Compound; Space group; System; Theory; Remark; Result
Mo3Se8W; P-6m2; -; HSE06+D3(BJ); -; "calculated width of the largest electronic gap close to EF 1.119 eV; calculated occupied-unoccupied gap 1.119 eV"
Ge2Ru3V (101); P4/mmm; thickness t = 8.5 Å; HSE12; doubtful; vacuum work function 4.37 eV
antifluorite Li2S (110); -; thickness t = 16.1 Å; PBEsol; -; γ_surf 0.58 J m⁻²
AsBa2GeN (010); P2_1/m; thickness t = 8.4 Å; r2SCAN; -; γ_surf 0.44 J m⁻²
CuHfSi4Zr (001); Cmcm; thickness t = 3.7 Å; HISS; -; calculated electronic band gap 0.00 eV
Ge3Si; Cmcm; point defect Ga(Ge) (next to 4 Ge), 1 out of 24; HSE06; -; "calculated width of the largest electronic gap close to EF 0.629 eV; calculated occupied-unoccupied gap 0.000 eV"
CaGeMg; P4/nmm; point defect Sb(Ge), 1 out of 8; PBEsol; doubtful: the moment doesn't fit the electron count, so bands are partly filled on this k-mesh; calculated occupied-unoccupied gap 0.000 eV
BaF6Ni; -; slab model of the (11-20) surface, approx. thickness 11 Å, Br instead of the outermost F; BEEF-vdW; -; "density of states N(E) averaged over approximately EF ± 0.2 eV 0.349 states/eV per atom; spin polarisation near the Fermi level -25.48 %; largest local spin magnetic moment μ_spin 1.734 Bohr magnetons"
Pd3Sc2Y (110); P4/mmm; thickness t = 4.7 Å; r2SCAN+D3(BJ); -; vacuum work function 3.20 eV
Al2Pd; Fm-3m; -; r2SCAN-L; -; density of states N(E) averaged over approximately EF ± 0.4 eV 0.390 states/eV per atom
AlSb2Y6; P-62m; -; PET-OMAD-S (machine-learned potential); -; "G_Hill 28.65 GPa; Young's modulus (Voigt–Reuss–Hill average) 73.38 GPa; elastic stiffness constant C11 91.12 GPa; elastic stiffness constant C12 41.16 GPa; elastic stiffness constant C13 42.49 GPa; elastic stiffness constant C33 70.47 GPa"
Nb2Mo2S5Se3; P1; Te substituting for Se (site 1 of 3), 1 in 6; r2SCAN; doubtful: it includes the strain energy of another functional's geometry; substitution energy E_sub 0.70 eV
CN5V2W4; P3m1; -; r2SCAN+SOC; doubtful: it includes the strain energy of another functional's geometry; heat of formation -0.54 eV atom⁻¹
Fe4Ni5Pd; Pmmm; -; r2SCAN; -; net magnetization 1.54 μB/atom
CoFe3Pt4; P4/mmm; -; PBEsol+DMFT; -; "largest lasting magnetic moment of any d shell in the paramagnetic regime 2.679 Bohr magnetons; largest equal-time local magnetic moment of any d shell 2.884 Bohr magnetons"
spinel Ga2O4Zn; Fd-3m; point defect Na(Zn), 1 out of 8; BEEF-vdW; -; substitution energy E_sub 1.88 eV
AsGa3In3N5; P3m1; point defect P(N) (site 2 of 5), 1 out of 20; SOGGA; -; substitution energy E_sub 1.22 eV
Mo2N6TiZr3 (100); C2/m; thickness t = 15.5 Å; HSE03; doubtful: it includes the strain energy of another functional's geometry; γ_surf 2.04 J m⁻²
Pt4SSe6Te; P1; -; GFN1-xTB (tight binding); -; density of states N(E) averaged over approximately EF ± 0.4 eV 0.298 states/eV per atom
AsCuF5; C2/c; free-standing 2D crystal, 1-layer slab; r2SCAN+D3(BJ); not the ground state; heat of formation -1.95 eV atom⁻¹
Pd2Si; Fm-3m; point defect Al(Si), 1 out of 8; PET-OMAD-S (machine-learned potential); -; substitution energy E_sub -0.14 eV
V4W3Cr; P4/mmm; neutral Cr-on-V antisite (8-fold site), 32-atom cell; HSE06; -; density of states N(E) averaged over approximately EF ± 0.4 eV 0.720 states/eV per atom
CdMg4O6Zn; C2/m; neutral point defect V(Mg) (site 1 of 2), 24 atoms per supercell, pure elements as reference; r2SCAN+D3(BJ); -; energy of formation 8.70 eV
GaNi2O4; I4_1/amd; point defect Ge(Ga), 1 out of 4; r2SCAN; -; "cell length a 5.799 Å; c 8.198 Å; mean dopant–neighbour distance over the 4 closest atoms 1.781 Å; ΔV_atom/V_atom 0.342 %"
AsBaCu; P6_3/mmc; neutral point defect Cu(i), 24 atoms per supercell, pure elements as reference; PET-MAD-S 1.6 (machine-learned potential); -; energy of formation 2.01 eV
In3Al2P4Sb; R3m; (11-20) surface, 4.1 Å film; r2SCAN+D4; doubtful: it includes the strain energy of another functional's geometry; γ_surf 0.66 J m⁻²
SrLaCoH6; F-43m; neutral La vacancy, 36-atom cell; PBEsol; doubtful; net spin magnetisation per cell 0.000 Bohr magnetons
W7Ni6; R-3m; (10-11) surface, 4.1 Å film; r2SCAN; -; vacuum work function 4.66 eV
Al5Se8 (001); F-43m; thickness t = 15.6 Å; PBEsol+D3; doubtful: it includes the strain energy of another functional's geometry; γ_surf 0.35 J m⁻²
AsB3NP (010); Cm; thickness t = 7.4 Å; r2SCAN; -; γ_surf -0.07 J m⁻²
FeMnNi2; R3m; -; HSE06; doubtful: it includes the strain energy of another functional's geometry; heat of formation 0.32 eV atom⁻¹
Se2SmTl (11-20); R-3m; thickness t = 4.2 Å; mBEEF; -; net magnetization 1.25 μB/atom